First-principles data

When the (110) surface of monoclinic Pb<sub>5</sub>SnS<sub>6</sub> (space group P2/m) (d<sub>slab</sub> = 10.8 Å) is calculated with GGA-PBEsol, the VBM depth below vacuum is 4.61 eV.

When the (001) surface of orthorhombic Pb<sub>2</sub>CdS<sub>3</sub> (space group Cmcm) (d<sub>slab</sub> = 5.8 Å) is calculated with HSE06, the VBM depth below vacuum is 5.02 eV.

When the (100) surface of orthorhombic BeZn<sub>2</sub>Te<sub>3</sub> (space group Imm2) (d<sub>slab</sub> = 10.4 Å) is calculated with LDA, the VBM depth below vacuum is 5.43 eV.

When the (010) surface of HfTiV2O8 (space group Cmmm) (9.9 Å film) is calculated with HSE06, the VBM depth below vacuum is 6.33 eV.

When the (010) surface of KTlCdSnTe4 (space group I222) (12.6 Å film) is calculated with HSEsol, the VBM depth below vacuum is 6.04 eV.

When a 2D slab of Sb4SSeTe4 is calculated with HSE06 (remark: doubtful), the VBM depth below vacuum is 5.17 eV.

We ran HSE06 on the (110) surface of orthorhombic Cu<sub>2</sub>HgGeSe<sub>2</sub>Te<sub>2</sub> (space group Fmm2) (d<sub>slab</sub> = 6.0 Å) and found that its VBM depth below vacuum is 5.66 eV.

When the (100) surface of tetragonal Sr<sub>2</sub>CuCrO<sub>3</sub>S (space group P4/nmm) (d<sub>slab</sub> = 3.9 Å) is calculated with HSE06, the VBM depth below vacuum is 2.32 eV.

We ran PBEsol+D3 on the (11-20) surface of rhombohedral NaInSe<sub>2</sub> (space group R-3m) (d<sub>slab</sub> = 9.9 Å) and found that its VBM depth below vacuum is 4.95 eV.

We ran HSEsol on the (11-20) surface of trigonal RbLiRuF<sub>6</sub> (space group P312) (d<sub>slab</sub> = 10.6 Å) (remark: doubtful) and found that its VBM depth below vacuum is 7.50 eV.

We ran r²SCAN on the (11-20) surface of trigonal HgSnS (space group P3m1) (d<sub>slab</sub> = 7.9 Å) and found that its VBM depth below vacuum is 5.03 eV.

We ran LDA on the (010) surface of monoclinic Li<sub>2</sub>TaO<sub>3</sub> (space group C2/m) (d<sub>slab</sub> = 8.8 Å) and found that its VBM depth below vacuum is 3.97 eV.

When the (100) surface of monoclinic B<sub>5</sub>As<sub>3</sub>Sb<sub>2</sub> (space group C2) (d<sub>slab</sub> = 7.8 Å) is calculated with HSE06, the VBM depth below vacuum is 5.51 eV.

When the (001) surface of monoclinic La<sub>2</sub>Se<sub>3</sub> (space group P2<sub>1</sub>/m) (d<sub>slab</sub> = 8.4 Å) is calculated with HSE06, the VBM depth below vacuum is 4.41 eV.

When the (100) surface of Ge (space group P42/mnm) (11.2 Å film, hydrogen-capped) is calculated with LDA, the VBM depth below vacuum is 5.11 eV.

When the (100) surface of tetragonal BeZn<sub>4</sub>S<sub>5</sub> (space group I-4m2) (d<sub>slab</sub> = 7.4 Å) is calculated with sX-LDA, the VBM depth below vacuum is 6.85 eV.